Computed values

crystal; symmetry; system; theory; remark; result
hexagonal Cu3Ga; #194; -; r2SCAN meta-GGA; -; compression modulus 150 GPa
hexagonal AsPtY; #194; -; r2SCAN meta-GGA; -; "D_calc 9.84 g cm⁻³; energy relative to the most stable decomposition products -31 meV/atom; cohesion energy 5.60 eV per atom; DOS at the Fermi level 0.23 per eV per atom"
monoclinic N40Nb32O; #8; no spin; r2SCAN meta-GGA; -; "D_calc 7.24 g cm⁻³; cohesion energy 6.70 eV per atom; DOS at the Fermi level 0.19 per eV per atom"
hexagonal GaNb2Ni3 (10-13); #194; slab: large; RPBE; -; DFT (RPBE) adsorption energy for H* -0.622 eV
tetragonal MoRh6Sn; #123; -; r2SCAN meta-GGA; -; minimum site-exchange energy of two unlike atoms 0.62 eV
monoclinic AsGa3Te3 (001); #8; -; RPBE; relaxed again to a volume 10% larger than its try's; DFT (RPBE) adsorption energy for H* 0.03 eV
tetragonal BaO6SrTi2; #107; barium-on-strontium antisite defect; the study of a defect in DD-RSH-CAM (with r2SCAN's lattice and size correction); -; "depth of the defect donor level below the conduction band edge (DD-RSH-CAM functional) 3.49 eV; DD-RSH-CAM energy separation between the deepest defect level and the nearer of the VBM and CBM 0.87 eV"
triclinic B6Ba2O13Zn2; #2; -; HSE06 hybrid DFT; -; calculated smallest valence-to-conduction band separation at the same k-point 6.27 eV
tetragonal LaNaO4Ti; #129; -; r2SCAN meta-GGA; -; ΔH_f -3.24 eV per atom
trigonal Ni2O9V4; #165; -; r2SCAN meta-GGA; -; "D_calc 5.32 g cm⁻³; energy relative to the most stable decomposition products 21 meV/atom; cohesion energy 5.83 eV per atom"
triclinic O40Pd8Se15Sn; #1; -; HSE06+D3; -; magnetic moment 0.00 Bohr magnetons per atom
rhombohedral La3O6Sn; #148; sodium interstitial defect; r2SCAN, against HSE06's band edges; -; "donor ionization energy 1.50 eV; acceptor level position above E_v 2.01 eV; deepest defect level measured from the nearest band edge 1.50 eV"